the aqueous cleavage of the Si-Ge bond of Si(GeH3)(OH)2-GeH3 (a cluster model of SiGe) by HF with HCl, 3 further explicit waters, etchant at 1 mol/L, its parts already together, associative path by ωB97M-V/SMD//B3LYP-D4 (remark: this method missed its lab check; the change with temperature is unreliable; ωB97M-V's barriers for Ge and SiGe are far above those from measured etch rates) → ΔG‡ at 80 °C (maximum rise in G from the reactants or any prior minimum) 77.9 kJ/mol, log10(k_Eyring/s⁻¹) per bond at 80 °C with 1 mol/L pre-associated etchant 1.4
aqueous Ge(OH)2F-OGe(OH)3 + HF2⁻ reaction (Ge–O cleavage, GeO2 cluster model), associative pathway, 3 additional explicit waters, etchant concentration 1 mol/L by ωB97M-V/SMD//B3LYP-D4 (remark: this method missed its lab check; the change with temperature is unreliable) → ΔG‡ at 80 °C (maximum rise in G from the reactants or any prior minimum) 33.5 kJ/mol, base-10 logarithm of the per-bond Eyring rate in s⁻¹ at 80 °C and an etchant concentration of 1 mol L⁻¹ 7.9
the aqueous cleavage of the In-O bond of In(OH)2(H2O)-OZn(OH)(H2O)2 (a cluster model of an oxide of In, Ga, Zn or Sn, such as IGZO or ITO) by oxalic acid, 3 further explicit waters, etchant at 1 mol/L, a path on which the metal first binds the new group by ωB97M-V/SMD//B3LYP-D4 (remark: this method missed its lab check; the change with temperature is unreliable; the metal has fewer neighbors than in many solids, so may react far more easily than its film; the metal may hold too few waters; ωB97M-V's barriers on metals are below measured ones; forms with a further bridge, which can be much lower, were left out) → ΔG‡ at 80 °C (maximum rise in G from the reactants or any prior minimum) 43.5 kJ/mol, base-10 logarithm of the per-bond Eyring rate in s⁻¹ at 80 °C and an etchant concentration of 1 mol L⁻¹ 6.4
breaking of the silicon-silicon bond in Si(SiH3)(OH)F-SiH3 (a molecular model of silicon) by the OH⁻ ion in water, associative pathway, 3 additional explicit waters, etchant concentration 1 mol/L by ωB97M-V/SMD//B3LYP-D4 (remark: this method missed its lab check; the change with temperature is unreliable) → ΔG‡ at 80 °C (maximum rise in G from the reactants or any prior minimum) 44.8 kJ/mol, base-10 logarithm of the per-bond Eyring rate in s⁻¹ at 80 °C and an etchant concentration of 1 mol L⁻¹ 6.2
the aqueous cleavage of the Ge-O bond of GeCl(OH)2-OGeH3 (a cluster model of GeO2) by HCl, 3 further explicit waters, etchant at 1 mol/L, its parts already together, associative path by ωB97M-V/SMD//B3LYP-D4 (remark: this method missed its lab check; the change with temperature is unreliable) → ΔG‡ at 80 °C (maximum rise in G from the reactants or any prior minimum) 42.9 kJ/mol, log10(k_Eyring/s⁻¹) per bond at 80 °C with 1 mol/L pre-associated etchant 6.5
HO2⁻-mediated Ge–H bond oxidation of the SiGe model cluster Ge(SiH3)(OH)2–H in aqueous solution, 3 extra explicit waters, c(etchant) = 1 mol/L, oxidation in one step by ωB97M-V/SMD//B3LYP-D4 (remark: this method missed its lab check; the change with temperature is unreliable; probably too high, as this functional overestimates saddles with a long O-O bond; ωB97M-V's barriers for Ge and SiGe are far above those from measured etch rates) → ΔG‡ at 80 °C (maximum rise in G from the reactants or any prior minimum) 110.9 kJ/mol, base-10 logarithm of the per-bond Eyring rate in s⁻¹ at 80 °C and an etchant concentration of 1 mol L⁻¹ -3.5
the aqueous cleavage of the Sc-O bond of Sc(OH)2(H2O)-OSc(OH)2(H2O) (a cluster model of Sc2O3) by H2O2 (keeping its O-O bond), 3 further explicit waters, etchant at 1 mol/L, a path on which the metal first binds the new group by ωB97M-V/SMD//B3LYP-D4 (remark: this method missed its lab check; the change with temperature is unreliable; the metal has fewer neighbors than in many solids, so may react far more easily than its film; the metal may hold too few waters; ωB97M-V's barriers on metals are below measured ones; forms with a further bridge, which can be much lower, were left out) → ΔG‡ at 80 °C (maximum rise in G from the reactants or any prior minimum) 51.3 kJ/mol, base-10 logarithm of the per-bond Eyring rate in s⁻¹ at 80 °C and an etchant concentration of 1 mol L⁻¹ 5.3
HF-induced splitting of Zr(OH)2F-OZr(OH)3 (ZrO2 model cluster) at its Zr–O bond with H3O⁺ as co-reactant under aqueous conditions, pathway with the new ligand coordinating to the metal first, 3 additional explicit waters, preformed etchant complex at 1 mol/L by ωB97M-V/SMD//B3LYP-D4 (remark: this method missed its lab check; the change with temperature is unreliable; the metal has fewer neighbors than in many solids, so may react far more easily than its film; the metal may hold too few waters; ωB97M-V's barriers on metals are below measured ones; forms with a further bridge, which can be much lower, were left out) → ΔG‡ at 80 °C (maximum rise in G from the reactants or any prior minimum) 60.4 kJ/mol, log10(k_Eyring/s⁻¹) per bond at 80 °C with 1 mol/L pre-associated etchant 3.9